Calculated properties

- hexagonal CaRh₃Ga₂ intermetallic in P6/mmm, neutral V_Ga, simulation box of 36 atoms: PBEsol density of states N(E) averaged over approximately E_F ± 0.4 eV 0.650 states/eV per atom
- orthorhombic lithium orthoniobate in Pmn2₁: HISS calculated E_g 7.96 eV